Computed values

## tetragonal WPdNi6 (space group P4/mmm, no. 123), Pt at the Pd position, substitution level 1/4
optB88-vdW results
density of states within about 0.4 eV of the Fermi level: 1.028 states/eV per atom